Within r2SCAN, a (100)-oriented TiRhGe surface in Pnma, no. 62 is found to have a surface formation energy of 2.0 J m⁻².